First-principles data

PBEsol run on NiHgF3 (space group Pm-3m), no spin finished: unit-cell edge length a = 3.958 Å, crystal density = 8.467 g/cm3, mean nearest-neighbour (NN) spacing = 2.143 Å
MACE-MPA-0 (machine-learned potential) run on omeiite (OsAs2) (space group Pnnm, #58), +1.5% biaxial strain in (010), no Poisson relaxation finished: lowest ω_opt(Γ) (< 0 if imaginary) = 113.0 cm⁻¹
PBE run on Sc2ZrN2S2 (space group P-6m2, #187) (remark: without LO-TO splitting) finished: highest-frequency Γ mode without LO–TO splitting = 668 cm⁻¹
PBE run on CsMoF3 (space group Pm-3m, #221), lattice parameters set to CsMnF3 values finished: highest spin magnetic moment among all atomic sites = 1.354 μB
LDA run on Mo3Si5C8 (space group P3m1, #156), (0001)-plane biaxial strain: -0.75% finished: volume = 11 Å³/atom
BLYP run on AuZn (space group Pm-3m, #221), lattice parameters set to MnZn values (remark: without LO-TO splitting) finished: highest-frequency Γ mode without LO–TO splitting = 185 cm⁻¹
r2SCAN run on Ba3CoGe5O14 (space group P321, #150) finished: highest spin magnetic moment among all atomic sites = 2.710 μB
PET-OMat-S (machine-learned potential) run on NaTaOH3 (space group P-1, #2) (remark: without LO-TO splitting) finished: highest-frequency Γ mode without LO–TO splitting = 1736 cm⁻¹